According to rev-vdW-DF2//r2SCAN+rVV10, SiCl2 adsorbed on α-cristobalite SiO2(101) with 2.4 OSiMe3 and 2.4 OH per nm² (coverage 0.61 per nm², intact) (remark: not checked against measurements; distant slab atoms move, so it may depend on the cell's size; one of several forms of this termination; at best metastable, as a reacted form is lower in r2SCAN+rVV10) has an adsorption energy (negative if bound) of -0.65 eV.
At the rev-vdW-DF2//r2SCAN+rVV10 level, AlMe2(OiPr) adsorbed on bare α-Al2O3(0001) (coverage 0.73 × 10¹⁴ cm⁻², molecular state) (remark: not checked against measurements; counts from the monomer, though the vapour can be largely dimers; at best metastable, as a reacted form is lower in r2SCAN+rVV10) shows an adsorption energy (negative if bound) of -4.58 eV.
According to RPBE-D3//r2SCAN+rVV10, Hf(MeCp)2Me(OMe) adsorbed on Si(100)-(2×1), with one OH and one H on each dimer, and every OH on the same side of the row (coverage 0.42 × 10¹⁴ cm⁻², molecular state) (remark: not checked against measurements) has an adsorption energy (negative if bound) of -0.84 eV.
According to ωB97M-V//r2SCAN+rVV10, CH₄ adsorbate on the (110) face of fluorinated rutile TiO₂, 5.2 terminal F/nm² and 5.2 bridging F/nm² (coverage 0.87 × 10¹⁴ cm⁻², molecular state) (remark: not checked against measurements; depends on the slab's thickness; the surface is metastable, as it has a lower form) has an adsorption energy (negative if bound) of -0.14 eV.
According to RPBE, atomic O adsorbed on Ir(111), with a quarter layer of O in fcc hollows (2×2) (coverage 0.98 per nm²) (remark: not checked against measurements) has an adsorption energy (negative if bound) of -4.06 eV and an E_ads (vs. ½ O₂) of -1.16 eV.
According to r2SCAN+rVV10, Cr(CO)₆ adsorbed on the amorphous HfO₂ surface carrying 6.7 OH per square nanometre (coverage 0.84 × 10¹⁴ cm⁻², molecular state) (remark: not checked against measurements; one small patch, and a learned potential made the glass) has an adsorption energy (negative if bound) of -0.74 eV.
At the HSE06-D3//r2SCAN+rVV10 level, OH adsorbed on Si0.5Ge0.5(100)-(2×1), with one H on each dimer atom (coverage 0.82 per nm², intact) (remark: not checked against measurements; one random arrangement of the alloy; a bond of the surface opens) shows an adsorption energy (negative if bound) of -2.69 eV.
At the optB88-vdW//rev-vdW-DF2 level, Ru(C6H6)(chd) adsorbed on Ru(0001) precovered with 2.5 CN per nm² (1.59 nm² cell, chd: 1,3-cyclohexadiene) (remark: the same calculation in rev-vdW-DF2 missed its lab check on clean surfaces) shows an adsorption energy E_ads (negative = bound) of -2.03 eV and a weakening of adsorption relative to the clean surface (positive if weaker) of -0.38 eV.
At the HSE06-D3//r2SCAN+rVV10 level, benzene adsorbed on β-Si3N4(0001) with 6.0 F and 6.0 NH per nm² (coverage 0.67 per nm², intact) (remark: not checked against measurements) shows an adsorption energy (negative if bound) of -0.47 eV.
At the rev-vdW-DF2//r2SCAN+rVV10 level, SiH₄ on 4H-polytype SiC(0001) whose top Si atoms each carry one H (coverage 1.02 × 10¹⁴ cm⁻², molecular state) (remark: not checked against measurements) shows an adsorption energy (negative if bound) of -0.14 eV.
At the vdW-DF2 level, HNMe2 adsorbed on Mo(110), with half a layer of O in threefold hollows (2×1) (coverage 0.89 × 10¹⁴ cm⁻², molecular state) (remark: not checked against measurements) shows an adsorption energy (negative if bound) of -1.05 eV.
According to r2SCAN+rVV10, octafluorocyclobutane adsorbed on bare NiAl(110) (coverage 1.08 × 10¹⁴ cm⁻², molecular state) (remark: this method missed its lab check) has an adsorption energy (negative if bound) of -0.32 eV.
At the r2SCAN+rVV10//rev-vdW-DF2 level, CH₃I adsorbed on the Si-terminated C54 TiSi₂(111) surface (remark: the same calculation in rev-vdW-DF2 missed its lab check) shows an adsorption energy E_ads (negative = bound) of -0.59 eV and a formation energy referenced to gas-phase CH₄, HI and H₂ of 0.14 eV.
According to ωB97M-V//r2SCAN+rVV10, CH₃F/Ge(100)-p(2×2), clean surface with buckled dimers (coverage 0.78 × 10¹⁴ cm⁻², molecular state) (remark: the same calculation in r2SCAN+rVV10 missed its lab check) has an adsorption energy (negative if bound) of -0.51 eV.
According to r2SCAN+rVV10, HfCp(NMe2)3 adsorbed on bare Rh(111) (coverage 1.01 × 10¹⁴ cm⁻², molecular state) (remark: this method missed its lab check) has an adsorption energy (negative if bound) of -3.53 eV.
At the rev-vdW-DF2 level, SiH₃OC(CH₃)(CHC(CH₃)(O)) on a PtSi(011) surface with an outermost Si layer (Miller indices for b < a < c) (remark: this method missed its lab check; a lower, chelated state may have been missed) shows an adsorption energy E_ads (negative = bound) of -2.52 eV and a formation energy referenced to gas-phase CH₄, H₂O, SiH₄ and H₂ of 2.63 eV.
At the r2SCAN+rVV10//rev-vdW-DF2 level, WOBr₃ on W(110) (remark: the same calculation in rev-vdW-DF2 missed its lab check; a bond is so stretched that an adsorbate may be little more than its pieces; some starts fell apart, so it may be short-lived) shows an adsorption energy E_ads (negative = bound) of -5.78 eV and a formation energy relative to W(s), HBr(g), H₂O(g) and H₂(g) of -6.19 eV.
At the RPA@PBEsol//r2SCAN+rVV10 level, SiCl4 adsorbed on fluorinated monoclinic ZrO2(-111), with 18.0 F per nm² (coverage 0.75 per nm², intact) (remark: not checked against measurements; the surface is metastable, as it has a lower form) shows an adsorption energy (negative if bound) of -0.34 eV.
At the RPBE//rev-vdW-DF2 level, CO₂/ScSi(010) (Sc/Si-terminated, axis convention c < a < b) (remark: the same calculation in rev-vdW-DF2 missed its lab check; the program warned about an electronic state) shows an adsorption energy E_ads (negative = bound) of -1.39 eV and a formation energy referenced to gas-phase H₂O, CH₄ and H₂ of 0.63 eV.
According to rev-vdW-DF2//r2SCAN+rVV10, SiH₃(NiPr₂)/graphene (freestanding) (coverage 0.77 × 10¹⁴ cm⁻², molecular state) (remark: not checked against measurements) has an adsorption energy (negative if bound) of -0.52 eV.
At the optB88-vdW//rev-vdW-DF2 level, CH₃NCH₂ on the Si-terminated IrSi(011) surface (axes b < a < c) (remark: the same calculation in rev-vdW-DF2 missed its lab check) shows an adsorption energy E_ads (negative = bound) of -1.64 eV and a formation energy referenced to gas-phase CH₄, NH₃ and H₂ of 1.41 eV.
At the rev-vdW-DF2 level, the SiH₄ adsorption complex on fully NH-terminated TiN(111), the NH sitting in the following N layer positions (coverage 1.08 × 10¹⁴ cm⁻², molecular state) (remark: not checked against measurements; an idealized termination) shows an adsorption energy (negative if bound) of -0.20 eV.
According to vdW-DF2, HfBr₄ adsorbed on Co(0001) precovered with 1 ML H in fcc hollows (coverage 1.19 × 10¹⁴ cm⁻², molecular state) (remark: not checked against measurements) has an adsorption energy (negative if bound) of -0.48 eV.
At the HSE06-D3//r2SCAN+rVV10 level, SiCl4 adsorbed on GaAs(100)-(2×2), ending in As-S pairs (coverage 0.78 per nm², intact) (remark: not checked against measurements) shows an adsorption energy (negative if bound) of -0.71 eV.
According to optB88-vdW//rev-vdW-DF2, HCHO on Ni(111) (remark: the same calculation in rev-vdW-DF2 missed its lab check) has an adsorption energy E_ads (negative = bound) of -1.02 eV and a formation energy referenced to gas-phase CH₄, H₂O and H₂ of 1.25 eV.
At the ωB97M-V//r2SCAN+rVV10 level, BCl₃ on unpassivated Cu₂O(111) (coverage 0.81 × 10¹⁴ cm⁻², molecular state) (remark: not checked against measurements; the surface is metastable, as it has a lower form) shows an adsorption energy (negative if bound) of -3.17 eV.
According to RPBE//rev-vdW-DF2, CF₃CHCHC(CF₃)O* on Al-terminated θ-CuAl₂(001) (remark: the same calculation in rev-vdW-DF2 missed its lab check) has an adsorption energy E_ads (negative = bound) of -1.81 eV and a formation energy referenced to gas-phase H₂O, CH₄, HF and H₂ of 9.11 eV.
According to rev-vdW-DF2, SiI₂ on Ni-terminated δ-Ni₂Si(100), axes b < a < c (remark: this method missed its lab check; a bond is so stretched that an adsorbate may be little more than its pieces) has an adsorption energy E_ads (negative = bound) of -3.64 eV and a formation energy referenced to gas-phase HI, SiH₄ and H₂ of -3.72 eV.